Simulation summary

When Sn2AgCo9 [P-3m1] is calculated with r²SCAN, the DOS within ~0.4 eV of E_F is 0.813 states/eV per atom, the spin polarisation in the vicinity of the Fermi level is -62.07 % and the largest atomic spin magnetic moment is 2.119 μ_B.
When Pd9CoFe2 [P4/mmm] (sheared by +2.25% between the [001] and [100] axes) is calculated with r²SCAN, the DOS within ~0.4 eV of E_F is 0.772 states/eV per atom, the spin polarisation in the vicinity of the Fermi level is -49.99 % and the largest atomic spin magnetic moment is 3.480 μ_B.
When Pt9Cr2Ti [P4/mmm] is calculated with optPBE-vdW, the DOS within ~0.4 eV of E_F is 0.898 states/eV per atom, the spin polarisation in the vicinity of the Fermi level is 50.17 % and the largest atomic spin magnetic moment is 2.854 μ_B.
When Ir2Ru4Sc3Hf3 [P4/mmm] is calculated with r2SCAN-L, the DOS within ~0.4 eV of E_F is 0.288 states/eV per atom.
We ran MS1 on Ir2MgS6 [Cmmm] and found that its DOS within ~0.4 eV of E_F is 0.713 states/eV per atom.
We ran HSE06+D3(BJ) on Nb2FeS6 [Cm] (Cm-ordered, unlike-pair fraction 56%) and found that its DOS within ~0.4 eV of E_F is 0.146 states/eV per atom, its spin polarisation in the vicinity of the Fermi level is -20.36 % and its largest atomic spin magnetic moment is 2.026 μ_B.
When SnZn2La5 [I4/mcm] is calculated with AM05, the DOS within ~0.4 eV of E_F is 1.280 states/eV per atom.
We ran BEEF-vdW on NiSeO [P213] and found that its DOS within ~0.4 eV of E_F is 0.681 states/eV per atom.